DFT results

[r²SCAN+rVV10] CrTeI (P3m1, no. 156): effective density of valence states at 300 K = 4.5e+19 per cm³, distance to the next valence band of its spin = 0.35 eV, distance to the valence top of the other spin = 0.16 eV
[DFT (r2SCAN)] Sr3CePu2N6 (C2/m): effective density of valence states at 300 K = 5.2e+19 per cm³, distance to the next valence band of its spin = 0.08 eV, distance to the valence top of the other spin = 0.92 eV
[r²SCAN+U] KCeBr₃ (C2/m, no. 12): effective density of valence states at 300 K = 1.7e+20 per cm³, distance to the next valence band of its spin = 0.04 eV
[r²SCAN+U] K₂PbUCl₈ (P2/m, no. 10): effective density of valence states at 300 K = 9.1e+19 per cm³, distance to the next valence band of its spin = 0.09 eV, distance to the valence top of the other spin = 0.18 eV
[r²SCAN+rVV10] AgHgNpCl₆ (P312, no. 149): effective density of valence states at 300 K = 4.5e+20 per cm³, distance to the next valence band of its spin = 0.07 eV, distance to the valence top of the other spin = 1.33 eV
[DFT (r2SCAN)] MgRh₂RuO₆ (R3, no. 146): effective density of valence states at 300 K = 3.2e+20 per cm³, distance to the next valence band of its spin = 0.51 eV, distance to the valence top of the other spin = 0.28 eV
[DFT (r2SCAN)] Ba2EuNbO6 (C2/c): effective density of valence states at 300 K = 2.2e+20 per cm³, distance to the next valence band of its spin = 0.00 eV, distance to the valence top of the other spin = 0.72 eV
[DFT (r2SCAN)] Ag₃MgF₆ (P2₁/c, no. 14): effective density of valence states at 300 K = 1.1e+21 per cm³, distance to the next valence band of its spin = 0.00 eV, distance to the valence top of the other spin = 0.04 eV
[r²SCAN+U] ordered spinel Li₂MgMn₃O₈: effective density of valence states at 300 K = 9.7e+20 per cm³, distance to the next valence band of its spin = 0.00 eV, distance to the valence top of the other spin = 0.34 eV
[r²SCAN+U] CsBaTiF₆ (Imma, no. 74): effective density of valence states at 300 K = 1e+21 per cm³, distance to the next valence band of its spin = 0.00 eV
[r²SCAN+U] MgCrF5 (P21/c): effective density of valence states at 300 K = 4.2e+20 per cm³, distance to the next valence band of its spin = 0.00 eV, distance to the valence top of the other spin = 2.00 eV
[r²SCAN+U] InV₃O₈ (P1, no. 1): effective density of valence states at 300 K = 1e+20 per cm³, distance to the next valence band of its spin = 0.17 eV, distance to the valence top of the other spin = 1.59 eV
[r²SCAN+U] Ca2CrO4 (Pna21): effective density of valence states at 300 K = 6.6e+20 per cm³, distance to the next valence band of its spin = 0.00 eV, distance to the valence top of the other spin = 0.26 eV
[r²SCAN+rVV10] Cs₂CrVS₄ (Fddd, no. 70): effective density of valence states at 300 K = 5.5e+19 per cm³, distance to the next valence band of its spin = 0.02 eV, distance to the valence top of the other spin = 1.85 eV
[r²SCAN+U] CdCrF₆ (R-3, no. 148): effective density of valence states at 300 K = 1.1e+21 per cm³, distance to the next valence band of its spin = 0.00 eV, distance to the valence top of the other spin = 1.28 eV
[r²SCAN+U] Ca₂AlWO₆ (P2₁/c, no. 14): effective density of valence states at 300 K = 3.4e+20 per cm³, distance to the next valence band of its spin = 0.00 eV, distance to the valence top of the other spin = 2.36 eV
[r²SCAN+U+rVV10] Cs₂VI₄Br₂ (P-1, no. 2): effective density of valence states at 300 K = 8.6e+19 per cm³, distance to the next valence band of its spin = 0.08 eV, distance to the valence top of the other spin = 0.01 eV
[r²SCAN+U] MnF₃ (P2₁/c, no. 14): effective density of valence states at 300 K = 2.1e+20 per cm³, distance to the next valence band of its spin = 0.09 eV, distance to the valence top of the other spin = 2.23 eV
[r²SCAN+U] Rb₂Ni₃PdF₁₂ (R-3m, no. 166): effective density of valence states at 300 K = 1.3e+20 per cm³, distance to the next valence band of its spin = 0.29 eV, distance to the valence top of the other spin = 0.23 eV
[r²SCAN+U+rVV10] KTiVBr₆ (C2/c, no. 15): effective density of valence states at 300 K = 1e+21 per cm³, distance to the next valence band of its spin = 0.00 eV, distance to the valence top of the other spin = 1.64 eV
[DFT (r2SCAN)] GdLu₇O₁₂ (I2₁2₁2₁, no. 24): effective density of valence states at 300 K = 1.8e+20 per cm³, distance to the next valence band of its spin = 0.00 eV, distance to the valence top of the other spin = 0.06 eV
[r²SCAN+rVV10] C15H24CrN3 (R3): effective density of valence states at 300 K = 9.7e+20 per cm³, distance to the next valence band of its spin = 0.01 eV, distance to the valence top of the other spin = 0.90 eV
[r²SCAN+U] Ca₂CrSbO₆ (P2₁/c, no. 14): effective density of valence states at 300 K = 1.3e+20 per cm³, distance to the next valence band of its spin = 0.00 eV, distance to the valence top of the other spin = 1.30 eV
[r²SCAN+U+rVV10] Ti₃SBr₇ (P3m1, no. 156): effective density of valence states at 300 K = 3e+20 per cm³, distance to the next valence band of its spin = 0.02 eV, distance to the valence top of the other spin = 1.12 eV